DFT results

We ran PET-OMAD-S (machine-learned potential) on Al$_4$InP$_5$ (No. 160) (-0.5% biaxial strain in the (0001) plane) and found that its average κ$_L$ at 300 K is 29.20 W m-1 K-1, its lattice thermal conductivity perpendicular to the c axis at 300 K is 37.30 W m-1 K-1 and its average lattice thermal conductivity of the isotopically pure crystal at 300 K is 29.23 W m-1 K-1.
When AlB$_4$N$_5$ (No. 82) (at 2 GPa) is calculated with PET-OMAD-S (machine-learned potential), the average κ$_L$ at 300 K is 165.6 W m-1 K-1, the lattice thermal conductivity perpendicular to the c axis at 300 K is 167.2 W m-1 K-1, the phonon thermal conductivity along the c-axis at 300 K is 162.5 W m-1 K-1 and the average lattice thermal conductivity of the isotopically pure crystal at 300 K is 177.2 W m-1 K-1.
We ran DFT-PBEsol on Al$_2$InN$_4$Sc (No. 166) (at 7.5 GPa) (remark: doubtful: the k-mesh, or the interpolation on it, may be too coarse) and found that its average κ$_L$ at 300 K is 15.82 W m-1 K-1, its phonon thermal conductivity along the c-axis at 300 K is 9.429 W m-1 K-1 and its average lattice thermal conductivity of the isotopically pure crystal at 300 K is 15.84 W m-1 K-1.
When rock-salt strontium telluride is calculated with DFT (r2SCAN), the average κ$_L$ at 300 K is 10.14 W m-1 K-1 and the average lattice thermal conductivity of the isotopically pure crystal at 300 K is 10.55 W m-1 K-1.
When Al$_2$GaP$_3$ (No. 186) is calculated with PET-OMat-S (machine-learned potential), the average κ$_L$ at 300 K is 42.95 W m-1 K-1, the lattice thermal conductivity perpendicular to the c axis at 300 K is 48.51 W m-1 K-1, the phonon thermal conductivity along the c-axis at 300 K is 31.82 W m-1 K-1 and the average lattice thermal conductivity of the isotopically pure crystal at 300 K is 43.76 W m-1 K-1.
When B$_2$C$_2$Sr (No. 140) is calculated with PET-MAD-S 1.6 (machine-learned potential), the average κ$_L$ at 300 K is 33.24 W m-1 K-1, the lattice thermal conductivity perpendicular to the c axis at 300 K is 43.37 W m-1 K-1, the phonon thermal conductivity along the c-axis at 300 K is 13.00 W m-1 K-1 and the average lattice thermal conductivity of the isotopically pure crystal at 300 K is 36.19 W m-1 K-1.
When ZnTe (zinc telluride) (No. 216) is calculated with PET-OMat-S (machine-learned potential), the average κ$_L$ at 300 K is 13.64 W m-1 K-1 and the average lattice thermal conductivity of the isotopically pure crystal at 300 K is 14.04 W m-1 K-1. Experiment gives it a thermal conductivity of 0.18 W/(cm K) (cubic, 300 K).
When CdMg$_3$Te$_4$ (No. 215) is calculated with PET-OMat-S (machine-learned potential), the average κ$_L$ at 300 K is 6.226 W m-1 K-1 and the average lattice thermal conductivity of the isotopically pure crystal at 300 K is 6.380 W m-1 K-1.